First-principles data

- bare rutile TiO2(110), reaction Ti* + NbF5(g) → [1 Nb in Ti's place, with 1 F adsorbed]* + TiF4(g) at a top Ti atom (originally bonded to 5 O), 1.15 nm² cell: RPBE//r²SCAN+rVV10 (remark: not checked against measurements; sensitive to the slab's thickness) ΔE of the conversion reaction -0.81 eV
- gaseous Ni(EtCp)H, name: (ethylcyclopentadienyl)hydridonickel: B2GP-PLYP-D3(BJ)//ωB97X-D3(BJ) (remark: the singlet is spin-contaminated, so the true gap is probably about twice this) E(singlet) − E(triplet) 0.42 eV
- reaction SiCl4* → SiCl3* + Cl* on Si-terminated tetragonal MoSi2(112) precovered with 3.2 CH per nm², in-plane cell area 1.24 nm²: RPBE//rev-vdW-DF2 (remark: the saddle is mainly another motion than the bond's breaking) E<sub>TS</sub> − E(separately adsorbed products) 2.26 eV, E<sub>TS</sub> − E(gas-phase reactant) 0.83 eV, ΔE<sub>TS</sub> relative to the clean surface (gas-phase reference for both) -0.53 eV
- Al1 Y1 [#63], disorder due to antisite defects, S<sub>LRO</sub> = 0.00, versus 1 for the ordered crystal and 0 for random site occupancy: LDA on PBEsol geometries (remark: even the perfect host changes shape in PBEsol, so it may not keep this structure; the lattice partly rebuilt itself on relaxing; a cell changed shape, which a film might not allow) Fermi-level DOS per atom 0.86 states/(eV atom), ΔE per atom with respect to the ideal crystal 0.118 eV atom⁻¹